Compound, Symmetry, Case, observed, Theory, Remark, Surface formation energy [J/m^2]
Sc4ZrRu5, No. 123, "(110) surface, 6.8 Å film", -, r2SCAN+SOC, doubtful: it includes the strain energy of another functional's geometry, 2.2
Pt8Sn, I4/mmm, "(110) surface, 11.8 Å film", -, optB88-vdW, doubtful: it includes the strain energy of another functional's geometry, 2.1
HfTiNbN3, P3m1, "(11-20) surface, 9.3 Å film", -, r2SCAN+SOC, doubtful: it includes the strain energy of another functional's geometry, 2.5
IrZnIn2, No. 194, "(11-20) surface, 11.1 Å film", -, MACE-MPA-0 (machine-learned potential), -, 0.7
Pt4PdZn5, P4/mmm, "(110) surface, 8.0 Å film", -, MS0, doubtful: it includes the strain energy of another functional's geometry, 1.8
MgHf2S4, No. 12, "(001) surface, 16.4 Å film", -, DFT-r2SCAN, -, 1.7
Y2ZnAl, No. 123, "(110) surface, 5.0 Å film", -, HSE12+SOC, doubtful: it includes the strain energy of another functional's geometry, 1.2
La2PdZn, No. 11, "(010) surface, 9.2 Å film", -, DFT-r2SCAN, -, 0.9
TiRh6Al5, Cmmm, "(010) surface, 19.0 Å film", -, DFT (LDA), doubtful: it includes the strain energy of another functional's geometry, 2.0
Ti2VC2, C2/m, "(001) surface, 22.1 Å film", -, DFT-HSE06, doubtful: it includes the strain energy of another functional's geometry, 2.6
LiNbO3-type LiUO3, -, "(11-20) surface, 10.8 Å film", -, DFT-r2SCAN, doubtful: it includes the strain energy of another functional's geometry, 1.1
CsH, No. 194, "(10-10) surface, 11.2 Å film", -, DFT-HSE06, -, 0.2
ceria (CeO2), No. 225, "(111) surface, 9.3 Å film", "CeO2 (Fm-3m): mean surface energy 1.16 J/m² (surface enthalpy, anhydrous surface, averaged over facets, calorimetry on nanoparticles)", DFT-r2SCAN, -, 0.9
La3Ag2Zn, No. 123, "(101) surface, 10.6 Å film", -, DFT (LDA), doubtful: it includes the strain energy of another functional's geometry, 1.1
Sc2Te3, No. 167, "(0001) surface, 13.2 Å film", -, optPBE-vdW, doubtful: it includes the strain energy of another functional's geometry, 0.1
SrMg2Rh2, No. 127, "(100) surface, 7.8 Å film", -, optB88-vdW, doubtful: it includes the strain energy of another functional's geometry, 1.6
LaCoAs2, No. 129, "(101) surface, 10.9 Å film", -, PET-OMat-S (machine-learned potential), -, 0.7
LaYNi4Sn2, P-6m2, "(11-20) surface, 10.9 Å film", -, PET-OMat-S (machine-learned potential), -, 1.2
ZrTiSi, No. 129, "(100) surface, 3.8 Å film", -, BEEF-vdW, -, 2.2
RbAu2PSe4, No. 23, "(010) surface, 12.0 Å film", -, DFT (LDA), -, 0.2
Mg2La3Au3Sn, No. 38, "(010) surface, 13.1 Å film", -, BEEF-vdW, doubtful: it includes the strain energy of another functional's geometry, 1.1
CuBiSF2, No. 63, "(110) surface, 11.0 Å film", -, r2SCAN+SOC, doubtful: it includes the strain energy of another functional's geometry, 0.3
Cs2SrSn2Se4, C2/m, "(010) surface, 6.3 Å film", -, DFT-HSE06, "doubtful: the cells may differ in a second way, such as a distortion that only some of them made, so their differences needn't come from the stated change", 0.3
HfAuAl, P63/mmc, "(11-20) surface, 4.4 Å film", -, SCAN+rVV10, doubtful: it includes the strain energy of another functional's geometry, 2.0